| compound | symmetry | system | method | remark | result |
|---|---|---|---|---|---|
| monoclinic HfO2 | P21/c | Nb on Hf's site next to interstitial H, charge 0, atom: Hf with 7 O at 2.03 to 2.26 Å, 3.5 Å from the defect | r²SCAN ΔSCF | such values missed their lab check, which had only other elements; the frozen core may make Hf's shifts 10 to 20% too large | Hf 4f binding energy shift with respect to the pristine bulk -0.16 eV; initial-state Hf 4f binding-energy shift with respect to the pristine crystal -0.15 eV; final-state contribution to the Hf 4f core-level shift relative to the perfect crystal -0.01 eV |
| o-HfO2(100) on a-SiO2 | - | Hf atom (bonded to 7 O at 2.00 to 2.30 Å; 3.0 Å from the defect's centre; 1.1 Å into the orthorhombic HfO2 from the interface) at interstitial H (charge +1; 1.4 Å into the amorphous SiO2 from the interface) in a stack | HSE06 ΔSCF | atoms' shifts narrowly missed their lab check; one small model of the interface; the frozen core made Hf's shifts 21% too large in test molecules | chemical shift of the Hf 4f line relative to its mean in defect-free orthorhombic HfO2 0.74 eV |